Calculations on Ba12Au6Al (Im-3) with r²SCAN yield an enthalpy of formation of -0.5 eV per atom.